Compound, Symmetry, Case, Theory, Remark, Result
tetragonal CsAgCl3, I4/mmm, "Rb_Cs, sublattice concentration 1/6", DFT-r2SCAN, "doubtful: the cell, or its vacuum, may be too small for this result", average distance from the dopant site to its 12 nearest neighbors 3.626 Å
hexagonal Y2CuAs2, P6_3/mmc, "Lu_Y, sublattice concentration 1/12", DFT-HSE06, -, N(E) within ~0.4 eV of EF 0.274 states/eV per atom